DFT results

1. Hf(CpH)(NH2)Cl2 adsorbed on Hf/N-terminated HfN(100): rev-vdW-DF2 minimum bond length from adsorbed-species hafnium to surface nitrogen 2.23 angstrom, shortest bond between an Hf atom of the adsorbate and an Hf atom of the surface 3.12 angstrom, minimum bond length from adsorbed-species carbon to surface hafnium 2.51 angstrom, minimum bond length from adsorbed-species chlorine to surface hafnium 2.54 angstrom, minimum bond length from adsorbed-species nitrogen to surface hafnium 2.27 angstrom, maximum Hf–C bond distance in the adsorbate 2.52 angstrom